With r2SCAN, with faces that a learned potential relaxed and DFT didn't, we obtain for TiMoN₂ in Pnma a formation energy of a 5 nm nanoparticle from MLIP-relaxed slabs (no DFT relaxation) of -0.918 eV atom⁻¹.